Simulation summary

[r2SCAN+SOC] SrMg5Bi4 [P-3m1, trigonal] (remark: The undoped crystal's own electrons and holes change the coefficient by 10 μV/K or more up to 10¹⁹ per cm³ at 300 K, up to 10²⁰ at 600 K and up to 10²⁰ at 900 K, and the second set's often at heavier doping and lower temperature too. Those values, of which some even have their sign reversed, hang on the gap, and on giving electrons and holes the same relaxation time. r2SCAN usually makes a gap too narrow. HSE06 gives these bands no gap): intrinsic electron or hole concentration at 300 K = 2.8e+18 cm^-3, intrinsic electron or hole concentration at 600 K = 1.8e+19 cm^-3, intrinsic electron or hole concentration at 900 K = 4.4e+19 cm^-3
[r2SCAN+SOC] Ti2Pt2InSb [I-42d] (remark: The undoped crystal's own electrons and holes change the coefficient by 10 μV/K or more up to 10¹⁸ per cm³ at 600 K and up to 10¹⁹ at 900 K, and the second set's often at heavier doping and lower temperature too. Those values hang on the gap, and on giving electrons and holes the same relaxation time): intrinsic electron or hole concentration at 600 K = 1.2e+17 cm^-3, intrinsic electron or hole concentration at 900 K = 4.2e+18 cm^-3
[HSE06+SOC] AgCuIn2Te4 [I-4]: intrinsic electron or hole concentration at 600 K = 6e+15 cm^-3, intrinsic electron or hole concentration at 900 K = 1.4e+17 cm^-3
[r2SCAN+SOC] Al2GeTe4 [I-4, tetragonal] (remark: The undoped crystal's own electrons and holes change the coefficient by 10 μV/K or more up to 10¹⁸ per cm³ at 600 K and up to 10¹⁹ at 900 K, and the second set's often at heavier doping and lower temperature too. Those values hang on the gap, and on giving electrons and holes the same relaxation time. r2SCAN usually makes a gap too narrow. HSE06 gives these bands a gap of 0.88 eV): intrinsic electron or hole concentration at 300 K = 2.7e+14 cm^-3, intrinsic electron or hole concentration at 600 K = 3e+17 cm^-3, intrinsic electron or hole concentration at 900 K = 4.1e+18 cm^-3
[r2SCAN+SOC] Cu2CdSiSe4 [I-42m] (remark: The undoped crystal's own electrons and holes change the coefficient by 10 μV/K or more up to 10¹⁹ per cm³ at 900 K, and the second set's often at heavier doping and lower temperature too. Those values hang on the gap, and on giving electrons and holes the same relaxation time. r2SCAN usually makes a gap too narrow. HSE06 gives these bands a gap of 1.45 eV): intrinsic electron or hole concentration at 600 K = 2.2e+16 cm^-3, intrinsic electron or hole concentration at 900 K = 5e+17 cm^-3
[r2SCAN+SOC] Nb2Co2GaBi [I-42d, tetragonal] (remark: The undoped crystal's own electrons and holes change the coefficient by 10 μV/K or more up to 10¹⁹ per cm³ at 900 K, and the second set's often at heavier doping and lower temperature too. Those values hang on the gap, and on giving electrons and holes the same relaxation time. HSE06 gives these bands a gap of 1.25 eV): intrinsic electron or hole concentration at 600 K = 1.2e+16 cm^-3, intrinsic electron or hole concentration at 900 K = 1e+18 cm^-3
[r2SCAN+SOC] CdI2-type SiS2 [P-3m1]: intrinsic electron or hole concentration at 900 K = 1.1e+16 cm^-3
[HSE06+SOC] Ba3SiO [Pnma, orthorhombic]: intrinsic electron or hole concentration at 300 K = 1.5e+14 cm^-3, intrinsic electron or hole concentration at 600 K = 1.8e+17 cm^-3, intrinsic electron or hole concentration at 900 K = 2.8e+18 cm^-3
[r2SCAN+SOC] Y2Ag2TeSe3 [Cm, monoclinic]: intrinsic electron or hole concentration at 600 K = 8.5e+14 cm^-3, intrinsic electron or hole concentration at 900 K = 5.8e+16 cm^-3
[r2SCAN+SOC] AgZn2GaSe4 [I-42m, tetragonal]: intrinsic electron or hole concentration at 900 K = 1.7e+16 cm^-3
[r2SCAN+SOC] SrSnTe2 [P4/mmm, tetragonal] (remark: The undoped crystal's own electrons and holes change the coefficient by 10 μV/K or more up to 10¹⁸ per cm³ at 600 K and up to 10¹⁹ at 900 K, and the second set's often at heavier doping and lower temperature too. Those values hang on the gap, and on giving electrons and holes the same relaxation time. r2SCAN usually makes a gap too narrow. HSE06 gives these bands a gap of 0.50 eV): intrinsic electron or hole concentration at 300 K = 2.1e+15 cm^-3, intrinsic electron or hole concentration at 600 K = 2.2e+17 cm^-3, intrinsic electron or hole concentration at 900 K = 2e+18 cm^-3
[HSE06+SOC] SrAg4Sb2 [R-3m]: intrinsic electron or hole concentration at 300 K = 3.7e+20 cm^-3, intrinsic electron or hole concentration at 600 K = 4e+20 cm^-3, intrinsic electron or hole concentration at 900 K = 4.3e+20 cm^-3
[r2SCAN+SOC] Sb3AsS6 [Pmc21] (remark: The undoped crystal's own electrons and holes change the coefficient by 10 μV/K or more up to 10¹⁸ per cm³ at 900 K, and the second set's often at heavier doping and lower temperature too. Those values hang on the gap, and on giving electrons and holes the same relaxation time. r2SCAN usually makes a gap too narrow. HSE06 gives these bands a gap of 1.42 eV): intrinsic electron or hole concentration at 600 K = 6.3e+15 cm^-3, intrinsic electron or hole concentration at 900 K = 3.4e+17 cm^-3
[HSE06+SOC] CuAuSe4 [P21/m]: intrinsic electron or hole concentration at 300 K = 5.5e+14 cm^-3, intrinsic electron or hole concentration at 600 K = 2.2e+17 cm^-3, intrinsic electron or hole concentration at 900 K = 2.3e+18 cm^-3
[r2SCAN+SOC] Na2CS3 [C2/c, monoclinic]: intrinsic electron or hole concentration at 900 K = 4.5e+16 cm^-3
[HSE06+SOC] In2GaAlTe4 [C2, monoclinic]: intrinsic electron or hole concentration at 600 K = 1.4e+17 cm^-3, intrinsic electron or hole concentration at 900 K = 2.8e+18 cm^-3
[HSE06+SOC] AgCuGa2Se4 [I-4, tetragonal]: intrinsic electron or hole concentration at 900 K = 8.3e+15 cm^-3
[HSE06+SOC] BaSr3Sb2O [I4mm, tetragonal]: intrinsic electron or hole concentration at 600 K = 3.6e+14 cm^-3, intrinsic electron or hole concentration at 900 K = 2.9e+16 cm^-3
[HSE06+SOC] PtSiS [Pca2_1, orthorhombic]: intrinsic electron or hole concentration at 900 K = 1.3e+15 cm^-3
[r2SCAN+SOC] Li2CuAs [P6_3/mmc, hexagonal] (remark: The undoped crystal's own electrons and holes change the coefficient by 10 μV/K or more up to 10²¹ per cm³ at 300 K, up to 10²¹ at 600 K and up to 10²¹ at 900 K, and the second set's often at heavier doping and lower temperature too. Those values hang on the overlap, and on giving electrons and holes the same relaxation time. r2SCAN can close a real gap. HSE06 gives these bands no gap): intrinsic electron or hole concentration at 300 K = 4.8e+20 cm^-3, intrinsic electron or hole concentration at 600 K = 4.9e+20 cm^-3, intrinsic electron or hole concentration at 900 K = 5.2e+20 cm^-3
[r2SCAN+SOC] YGaTe3 [Ama2] (remark: The undoped crystal's own electrons and holes change the coefficient by 10 μV/K or more up to 10¹⁸ per cm³ at 600 K and up to 10¹⁹ at 900 K, and the second set's often at heavier doping and lower temperature too. Those values hang on the gap, and on giving electrons and holes the same relaxation time. r2SCAN usually makes a gap too narrow. HSE06 gives these bands a gap of 0.84 eV): intrinsic electron or hole concentration at 300 K = 3.9e+14 cm^-3, intrinsic electron or hole concentration at 600 K = 1.6e+17 cm^-3, intrinsic electron or hole concentration at 900 K = 1.8e+18 cm^-3
[r2SCAN+SOC] marcasite FeTe2 (remark: The undoped crystal's own electrons and holes change the coefficient by 10 μV/K or more up to 10¹⁹ per cm³ at 600 K and up to 10²⁰ at 900 K, and the second set's often at heavier doping and lower temperature too. Those values hang on the gap, and on giving electrons and holes the same relaxation time. r2SCAN usually makes a gap too narrow): intrinsic electron or hole concentration at 300 K = 1.2e+16 cm^-3, intrinsic electron or hole concentration at 600 K = 2.3e+18 cm^-3, intrinsic electron or hole concentration at 900 K = 2e+19 cm^-3
[HSE06+SOC] W2NiB2 [Immm]: intrinsic electron or hole concentration at 300 K = 1.9e+20 cm^-3, intrinsic electron or hole concentration at 600 K = 3.3e+20 cm^-3, intrinsic electron or hole concentration at 900 K = 5.4e+20 cm^-3
[r2SCAN+SOC] Ba3(PSe4)(PO4) [P-1, triclinic]: intrinsic electron or hole concentration at 900 K = 2.2e+15 cm^-3